Calculated properties

* NaSrTa2O6 (R-3): phonons alone in r2SCAN, at 300 K r2SCAN electron mean free path at 300 K 12.5 nm
* HgTl2S4 (I-4): r2SCAN+rVV10 E_f -0.19 eV/atom
* Mn2Mo3O8 (P63mc): r2SCANh E_f -2.13 eV/atom
* NdCrOS2 (C2/m): Boltzmann equation in the hybrid HSE06 (remark: without scattering by spins) lattice thermal conductivity anisotropy ratio κ_max/κ_min at 300 K (BTE, HSE06) 1.97, lattice thermal conductivity along the least conductive direction at 300 K (BTE, HSE06) 6.11 W m⁻¹ K⁻¹, directionally averaged HSE06 κL at 300 K 8.4 W m⁻¹ K⁻¹
* InNb2Ti2 (R-3m): r2SCAN meta-GGA atomic volume 18.3 A^3/atom
* Cs4CdTe3 (P213): r2SCAN+rVV10 E_f -1.12 eV/atom
* Al7ScP8 (P-4m2): r2SCANh atomic volume 21.1 A^3/atom
* Zr2BS MAX phase: r2SCAN meta-GGA calculated density 5.65 g/cm^3, energy above the convex hull of competing phases -49 meV atom⁻¹, cohesive energy 6.51 eV/atom, total density of states (TDOS) at EF 0.40 per eV per atom